Computed values

tetragonal Cs2RbMnCl6 (I4/mmm, No. 139)
functional: HSE06 hybrid DFT
size of the largest magnetic moment inside any manganese atomic sphere: 3.71 μB

orthorhombic Na3Ti2O2(PO4)2F (Fmm2, No. 42)
functional: r2SCAN shifted to the HSE06 gap
RI (long-wavelength limit): 1.70
electronic dielectric constant: 2.90
RI at 589 nm: 1.73
Δn(λ → ∞): 0.105
birefringence at a wavelength of 589 nm: 0.110
Abbe number: 42

monoclinic Ba12Pt5Ag (C2/m, No. 12)
functional: r2SCAN+rVV10
D(EF): 0.55 per eV per atom

monoclinic Sr2AuGaN (P21/m, No. 11)
functional: r2SCAN meta-GGA
D(EF) with spin-orbit interaction: 0.60 per eV per atom